{"compound": "monoclinic ordered BaSe0.2S0.6Te0.2", "space_group": "Cm", "method": "r2SCAN", "excess enthalpy over a mechanical mixture of I4/m Ba5Se4Te and I4/m Ba5S4Te [meV atom⁻¹]": 2.740}